SevenNet-0 (machine-learned potential) run on orthorhombic CHf₂N₂Zr (Imm2, no. 44) finished: lowest zone-center optical phonon frequency (negative if imaginary) = 99.08 cm-1
EAM (force field) run on tetragonal CoNiPt (P4/nmm, no. 129) finished: lowest zone-center optical phonon frequency (negative if imaginary) = 64.02 cm-1
PBEsol run on trigonal CGeSi₄ (P3m1, no. 156) finished: lowest zone-center optical phonon frequency (negative if imaginary) = 81.24 cm-1
PBEsol run on Ca2Si2As3Br3 (Cm) finished: lowest zone-center optical phonon frequency (negative if imaginary) = -57.06 cm-1
PET-OMat-S (machine-learned potential) run on rhombohedral CoMo₃Ru₃ (R3m, no. 160) finished: lowest zone-center optical phonon frequency (negative if imaginary) = 54.29 cm-1
PBE run on tetragonal HfO₆Sr₂Zr (I4/m, no. 87) finished: lowest zone-center optical phonon frequency (negative if imaginary) = -82.55 cm-1, average electronic part of the relative permittivity = 4.492, long-wavelength index of refraction (isotropic average) = 2.119, signed birefringence (nε − nω) = 0.031
PET-OMat-S (machine-learned potential) run on trigonal In₃SSeTe (P3m1, no. 156) finished: lowest zone-center optical phonon frequency (negative if imaginary) = 37.33 cm-1
PBEsol run on orthorhombic Al₂CuRu (Cmme, no. 67) finished: lowest zone-center optical phonon frequency (negative if imaginary) = 117.8 cm-1
SevenNet-0 (machine-learned potential) run on monoclinic Al₉NbTa₂ (C2/m, no. 12) finished: lowest zone-center optical phonon frequency (negative if imaginary) = 66.05 cm-1
PET-OMat-S (machine-learned potential) run on orthorhombic CN₂Zr₃ (Immm, no. 71) finished: lowest zone-center optical phonon frequency (negative if imaginary) = 174.5 cm-1
PET-OMat-S (machine-learned potential) run on tetragonal C₂TaV (P4/mmm, no. 123) finished: lowest zone-center optical phonon frequency (negative if imaginary) = 200.0 cm-1
PBEsol run on TaNbN (P4/nmm) finished: lowest zone-center optical phonon frequency (negative if imaginary) = 99.90 cm-1
PBEsol run on tetragonal Cd₅S₂Se₂Te (I-4m2, no. 119) finished: lowest zone-center optical phonon frequency (negative if imaginary) = 29.30 cm-1
PBEsol run on hexagonal HfN₂W (P-6m2, no. 187) finished: lowest zone-center optical phonon frequency (negative if imaginary) = 132.2 cm-1
SevenNet-0 (machine-learned potential) run on monoclinic CoCu (P2/m, no. 10) finished: lowest zone-center optical phonon frequency (negative if imaginary) = 76.50 cm-1
PET-OMat-S+D3(BJ) (machine-learned potential) run on orthorhombic MoSSe₃W (Pmn2₁, no. 31) finished: lowest zone-center optical phonon frequency (negative if imaginary) = 23.89 cm-1
PBE run on trigonal CoNiTe₄ (P-3m1, no. 164) finished: lowest zone-center optical phonon frequency (negative if imaginary) = 19.32 cm-1
PET-MAD-S 1.6+D3(BJ) (machine-learned potential) run on monoclinic PdPtTe₄ (P2₁/c, no. 14) finished: lowest zone-center optical phonon frequency (negative if imaginary) = 38.99 cm-1
LDA run on orthorhombic Cs₃F₂H (Immm, no. 71) finished: lowest zone-center optical phonon frequency (negative if imaginary) = 46.72 cm-1
PET-MAD-S 1.6+D3(BJ) (machine-learned potential) run on rhombohedral Al₂CS (R3m, no. 160) finished: lowest zone-center optical phonon frequency (negative if imaginary) = 150.6 cm-1
LDA run on graphite (C) (P6₃/mmc, no. 194), two-dimensional crystal, 2 layers thick finished: lowest zone-center optical phonon frequency (negative if imaginary) = 33.33 cm-1
PET-MAD-S 1.6 (machine-learned potential) run on tetragonal MoTa₂W₂ (I4mm, no. 107) finished: lowest zone-center optical phonon frequency (negative if imaginary) = 88.53 cm-1
PBE run on monoclinic Ga₂Ge₂O₇ (C2/c, no. 15) finished: lowest zone-center optical phonon frequency (negative if imaginary) = 80.90 cm-1
MACE-MPA-0 (machine-learned potential) run on rhombohedral AsIn₅P₄ (R3m, no. 160) finished: lowest zone-center optical phonon frequency (negative if imaginary) = 35.99 cm-1
PBE run on MgZnSe2 (R3m) finished: lowest zone-center optical phonon frequency (negative if imaginary) = 53.83 cm-1
PET-OMat-S (machine-learned potential) run on MnCo3 (Pmmm) finished: lowest zone-center optical phonon frequency (negative if imaginary) = 151.8 cm-1
PET-OMat-S (machine-learned potential) run on monoclinic AsGa₅Sb₄ (Cm, no. 8) finished: lowest zone-center optical phonon frequency (negative if imaginary) = 49.67 cm-1
PBEsol run on rhombohedral Al₃As₄Ga₂Sb (R3m, no. 160) finished: lowest zone-center optical phonon frequency (negative if imaginary) = 37.56 cm-1
PBE run on orthorhombic CN₂NbTi₂ (Immm, no. 71) finished: lowest zone-center optical phonon frequency (negative if imaginary) = 188.8 cm-1
PET-MAD-S 1.6 (machine-learned potential) run on CuGaSSe (P3m1) finished: lowest zone-center optical phonon frequency (negative if imaginary) = 59.66 cm-1
LDA run on rhombohedral BiGeSbTe₄ (R3m, no. 160) finished: lowest zone-center optical phonon frequency (negative if imaginary) = 38.07 cm-1
PBEsol run on orthorhombic Ge₂TaTi (Amm2, no. 38) finished: lowest zone-center optical phonon frequency (negative if imaginary) = 94.45 cm-1